First-principles data

compound & system & theory & remark & ¹⁷O quadrupole coupling constant (C_Q) [MHz] & quadrupolar asymmetry \\
\hline
amorphous form of InGaZnO$_4$ & O atom (bonded to 1 In and 2 Ga; 2.85 Å from the defect) at an O vacancy (charge 0; the missing O was bonded to 1 In, 2 Ga and 1 Zn; nearest metals In at 1.6 Å, Zn at 2.0 Å, Ga at 2.3 Å, Ga at 2.5 Å and Ga at 2.8 Å) & DFT-r2SCAN & such values missed their lab check; a learned potential made the glass & 5.65 & 0.11 \\